According to DFT-PBEsol, triclinic Ag2 Hg1 Pb1 S2 Se1 Te1 (space group P1, #1) has a density of states N(E) averaged over approximately E$_F$ ± 0.2 eV of 0.267 states/eV per atom.
According to DFT (LDA), tetragonal Au1 Pd2 Sc3 (space group P4/mmm, #123) has a density of states N(E) averaged over approximately E$_F$ ± 0.2 eV of 0.778 states/eV per atom.
According to DFT-PBEsol, rhombohedral Mo1 N3 Ta1 W1 (space group R3, #146) has a density of states N(E) averaged over approximately E$_F$ ± 0.2 eV of 0.477 states/eV per atom, a shear modulus (VRH average) of 202.6 GPa, a Young's modulus (Voigt–Reuss–Hill average) of 516.2 GPa, a C11 of 656.5 GPa, a C12 of 199.6 GPa and a C13 of 237.2 GPa.
According to r2SCAN+D3(BJ)-ATM+SOC, tetragonal Ba1 In3 Mg1 (space group I$\bar{4}$m2, #119) ((001) in-plane biaxial strain of -0.5%) has a density of states N(E) averaged over approximately E$_F$ ± 0.2 eV of 0.296 states/eV per atom, an elastic strain energy of 0.344 meV/atom and an average of the two in-plane principal stresses (tension taken as positive) of -0.413 GPa.
At the DFT (r2SCAN) level, tetragonal Ag1 Hf1 Nb1 (space group P4/nmm, #129) shows a density of states N(E) averaged over approximately E$_F$ ± 0.2 eV of 0.795 states/eV per atom, a Drude plasma energy ħω_p averaged over directions of 4.910 eV, a ħω_p,ab of 5.409 eV, a ħω_p,c of 3.716 eV, a bulk resistivity × MFP, directional mean of 9.998 10⁻¹⁶ Ω m² and a bulk resistivity × MFP, basal plane of 8.104 10⁻¹⁶ Ω m².
At the HISS level, cubic As1 Nb3 (space group Pm$\bar{3}$n, #223) shows a density of states N(E) averaged over approximately E$_F$ ± 0.2 eV of 0.265 states/eV per atom.
According to DFT (r2SCAN), rhombohedral Cd3 S1 Se3 Sn1 (space group R3m, #160) (P = 1 GPa) has a density of states N(E) averaged over approximately E$_F$ ± 0.2 eV of 0.102 states/eV per atom.
According to DFT (r2SCAN), Ni3Zn (space group Pm-3m) has a density of states N(E) averaged over approximately E$_F$ ± 0.2 eV of 0.669 states/eV per atom, a Fermi velocity averaged over the Fermi surface of 3.443 10⁵ m/s, a spin polarisation near the Fermi level of -59.53 % and a largest local magnetic moment (spin contribution) of 0.524 μ_B.
At the r2SCAN+SOC level, melonite (nickel ditelluride) shows a density of states N(E) averaged over approximately E$_F$ ± 0.2 eV of 0.532 states/eV per atom and a Fermi velocity averaged over the Fermi surface of 5.239 10⁵ m/s.
According to hybrid DFT (HSE06), tetragonal Mo1 Pt1 W2 (space group P4/mmm, #123) has a density of states N(E) averaged over approximately E$_F$ ± 0.2 eV of 0.659 states/eV per atom.
At the optB86b-vdW level, hexagonal tantalum(IV) carbide (space group P$\bar{6}$2m, #189) shows a density of states N(E) averaged over approximately E$_F$ ± 0.2 eV of 0.625 states/eV per atom.
According to HSE12s+SOC, monoclinic Al5 Cu3 (space group P2/m, #10) has a density of states N(E) averaged over approximately E$_F$ ± 0.2 eV of 0.280 states/eV per atom.